{"compound": "InGaZnO4 with an amorphous structure", "system": "O atom (bonded to 1 Ga and 2 Zn; to 2 Ga and 2 Zn without the defect; 1.91 Å from the defect) at an O vacancy (charge +2; the missing O was bonded to 1 In, 1 Ga and 2 Zn; nearest metals Zn at 1.9 Å, Ga at 2.1 Å, Zn at 2.5 Å, In at 3.0 Å and Ga at 3.1 Å)", "method": "HSE06 on r2SCAN geometries", "remark": "such values missed their lab check; a learned potential made the glass", "¹⁷O quadrupole coupling constant (C_Q) [MHz]": 5.76}
{"compound": "a 2-atom Co cluster on bare TiC(100)", "system": "lowest flat-lying form", "method": "r2SCAN+rVV10", "shortest Co-Co distance in the cluster [angstrom]": 2.39, "distance to the nearest surface C atom [angstrom]": 1.82, "net Bader charge of the cluster [e]": 0.27, "net spin magnetization of the cluster by Hirshfeld partitioning [μ_B]": 4.6, "adhesion energy relative to the free cluster frozen in its supported geometry (positive = bound) [eV]": 4.92}
{"compound": "interstitial O2 in an amorphous In–Ga–Zn oxide with atomic ratio In:Ga:Zn = 1:2:1", "system": "charge -1, as a superoxide ion, with O bonded to Ga at 1.97 Å, Ga at 2.21 Å, and O bonded to Zn at 2.31 Å", "method": "r2SCAN", "remark": "a learned potential made the glass", "r(O–O) [angstrom]": 1.334, "largest harmonic vibrational wavenumber with only the defect atoms free to move [1/cm]": 1124, "average net Bader charge on that O [e]": -0.42}
{"compound": "zinc-blende BAs", "system": "magnesium atom occupying a boron lattice site (Mg_{B}), N_defect = 1e20 cm^-3, charge state -1, free-carrier scattering omitted", "method": "HSE06 (partly with r2SCAN force constants) + T-matrix and Boltzmann transport", "remark": "the same calculation in r2SCAN missed its lab check on dopants that give free carriers", "κ_L (300 K, defect mass perturbation only) [W/(m K)]": 1100, "lattice thermal conductivity at 300 K with defect scattering from force-constant changes only [W/(m K)]": 137}
{"compound": "amorphous SiO2 with 4.1 OH per nm²", "system": "reaction O-[C4H12NSi]* + HfCp(NMe2)3 → O-Hf(C5H5)(NMe2)2* + [C4H12NSi]NMe2 (HfCp(NMe2)3 = (cyclopentadienyl)tris(dimethylamido)hafnium) at a full inhibitor layer of bis(dimethylamino)dimethylsilane (bound by SiMe2(NMe2)2 + H* → SiC4H12N* + C2H7N; 2.1 per nm²), 1.45 nm² cell", "method": "HSE06-D3(BJ)//r2SCAN+rVV10", "remark": "not checked against measurements; an unconfirmed saddle; one patch of a glass that a learned potential made; the slab has a lower form", "E_TS relative to the separated reactants [eV]": 1.68, "surface reaction barrier starting from the adsorbed state [eV]": 2.53}
{"compound": "the gas-phase reaction InMe2(OtBu) → InMe2(OH) + Me2C=CH2", "method": "ωB97M-V//PBE0-D3(BJ)", "remark": "not checked against measurements", "heat of reaction at 298 K (ΔH, negative if exothermic) [kJ mol⁻¹]": 59.6, "free energy change ΔG for the reaction at 298 K, 1 bar [kJ mol⁻¹]": 5, "free energy change ΔG for the reaction at 500 K, 1 bar [kJ mol⁻¹]": -34, "free energy change ΔG for the reaction at 700 K, 1 bar [kJ mol⁻¹]": -73}
{"compound": "V_O in a stack of (010) m-HfO2 between Mo(110) electrodes", "system": "distance to the outermost electrode plane 9.6 Å, interface 2, in HfO2 (monoclinic), coordination 3 Hf, sheet density 9.4×10¹³ cm⁻²", "method": "HSE06", "remark": "one site in one model; not checked against measurements", "E_form (E_F = electrode Fermi level, μ referenced to molecular O2) [eV]": 6.57, "energy change on transferring O from this site to an interstitial site within the gate metal (negative if favorable) [eV]": 6.09, "E(O moved to nearer interface) − E(O at this site) [eV]": 1.85}
{"compound": "2×1-reconstructed (100) face of germanium with each row consisting of identically oriented OH–Ge–Ge–H dimers", "system": "band of the bend of OH bonded to Ge (the higher in wavenumber of 2 such; one mode per cell) at the reacting site after the step O-H* + HfCl4 → O-HfCl3* + HCl, 1.3 nm² surface cell", "method": "r2SCAN+rVV10", "remark": "not checked against measurements; this method's intensities are noisy on Si and Ge, and weak ones by twofold or more; the product may have lower forms", "absolute IR intensity A per cell (E-field perpendicular to the surface) [km/mol]": 33}
{"compound": "otherwise H-covered GaN(0001)", "system": "reaction NH2* + H* → NH3(g) (recombinative desorption) at two neighbouring top atoms (Ga-NH2 and Ga-H), H on three top atoms in four, 1.05 nm² cell", "method": "ωB97M-V//r2SCAN+rVV10", "remark": "r2SCAN+rVV10 missed its lab check on barriers; the surface rearranged as it relaxed", "forward activation energy [eV]": 1.89, "reverse activation energy from the adsorbed products [eV]": 0.66, "maximum uphill energy along the full pathway through desorption, from any state to any later one [eV]": 3.11}
{"compound": "Ce-doped 180° (010) domain wall (Ce on the Hf site) in the polar orthorhombic Pca2_1 phase of HfO2", "system": "DW type: tetragonal pattern conserved with no polar-layer offset, charge: 0, defect position in nonpolar parent cell: (0, 0, 0), DW area per defect: 53 Å², DW motion: O stays in its cation tetrahedron", "method": "LDA on r2SCAN+rVV10 geometries", "remark": "not checked against measurements", "ΔE_barrier for the DW to pass the defect, overall, easier direction [eV]": 0.483, "overall activation energy for the domain wall to cross the defect, harder direction [eV]": 0.510, "total barrier to moving the same area of domain wall with no defect present [eV]": 0.191}
{"compound": "gaseous C2HF", "system": "name: fluoroacetylene", "method": "B2GP-PLYP-D3(BJ)//ωB97X-D3(BJ)", "remark": "not checked against measurements; the ion is at best metastable", "anion VDE [eV]": 1.25}
{"compound": "AlH3(N(CH3)3) adsorbed on Al/Ni-terminated NiAl(110) precovered with 3.2 CH2CHCH2 per nm²", "system": "supercell area of 0.94 nm²", "method": "r2SCAN+rVV10//rev-vdW-DF2", "remark": "the same calculation in rev-vdW-DF2 missed its lab check on clean surfaces", "adsorption energy (negative values indicate binding) [eV]": -1.86, "E_ads − E_ads(clean surface), positive if weaker [eV]": 0.48}
{"compound": "gas-phase dissociative ionization e⁻ + GaMe(nPr) → Ga(nPr) + CH3⁺ + 2 e⁻", "method": "PBE0-D3(BJ)//ωB97X-D3(BJ)", "remark": "not checked against measurements", "thermochemical threshold at 0 K [eV]": 11.50}
{"compound": "gallium arsenide GaAs", "space_group": "F-43m, cubic", "system": "pure shear stress on the (110) plane in the [1-10] direction", "method": "RPBE", "remark": "not checked against measurements; another distortion may set in much earlier", "critical engineering shear strain at the stress peak [%]": 35}
{"compound": "aqueous oxidation of the Si-H bond of Si(SiH3)(CH3)(OH)-H (a cluster model of silicon with carbon) by peracetic acid", "system": "3 additional H2O treated explicitly, etchant at 1 mol dm⁻³, oxidation in one elementary step as an alternative to the lowest route found", "method": "PBE0-D3(BJ)/SMD//B3LYP-D4", "remark": "this method missed its lab check", "effective activation Gibbs energy at 25 °C (maximum rise above the lowest preceding minimum, reactants included) [kJ mol⁻¹]": 94.5}
{"compound": "Ca-Au compound Ca3Au", "space_group": "Pnma, orthorhombic", "system": "geometry optimized at the r²SCAN level, axis convention c < a < b", "method": "LAK + Boltzmann transport with a constant mean free path", "remark": "not checked against measurements", "transverse orbital magnetoresistance ratio averaged over three axes for field times mean free path of 100 T nm [%]": 5.9, "transverse orbital magnetoresistance ratio averaged over three axes for field times mean free path of 1000 T nm [%]": 120, "longitudinal orbital magnetoresistance Δρ/ρ at Bℓ = 100 T nm, averaged over three axes [%]": 3.3, "longitudinal orbital magnetoresistance Δρ/ρ at Bℓ = 1000 T nm, averaged over three axes [%]": 40}